First-principles data

| Compound | Space group | Case | Theory | Result |
|---|---|---|---|---|
| Pd2TeSe3 | P21 | -1.5% biaxial strain in the (010) plane | PBEsol | maximum distance from Pd to its first-shell neighbors 2.683 Å; strain along the (010) plane normal 1.974 % |
| FeCoO2 | P3m1, trigonal | under uniaxial strain of +1.5% in the [0001] direction, other dimensions fixed | PBEsol | calculated band gap Eg 0.0 eV |